Calculated properties

Within r2SCAN with HSE06 band edges, the Cu–a-HfO2 interface (remark: a learned potential made the glass; doubtful) is found to have a hole barrier of 3.816 eV.